Simulation summary

Crystal; Symmetry; Method; Width of hyperbolic range [eV]; Mean interband ε2 from 800 to 2500 nm
Sr2Ni2In; Immm, orthorhombic; r2SCAN; 0.00; 28